crystal  system  method  remark  Et − Ev (0/-1), 4H-SiC [eV]  Et − Ev (-1/-2), 4H-SiC [eV]
C vacancy near the SiO₂/4H-SiC(1-100) interface  4H-SiC side of interface 1, depth 2.0 Å, site with 4 Si neighbors  r²SCAN  one site in one model; a metastable level in HSE06; the same calculation in HSE06 missed its lab check  2.44  2.52